Calculated properties

Q: What does r²SCAN give for a (113)-oriented tetragonal Ca1 Pd6 Ti1 surface (space group P4/mmm)?
A: The E_surf is 1.5 J/m2.

Q: What does r²SCAN give for a (10-12)-oriented Zr₂PbC MAX phase surface?
A: The E_surf is 1.7 J/m2.